rev-vdW-DF2 predicts that Ba2Ag5BiSe5S (space group Cm) (remark: doubtful: it includes the strain energy of another functional's geometry) has a ΔE$_{mix}$ vs. C2/m Ba$_{2}$Ag$_{5}$BiS$_{6}$ and C2/m Ba$_{2}$Ag$_{5}$BiSe$_{6}$ of 3.461 meV atom⁻¹.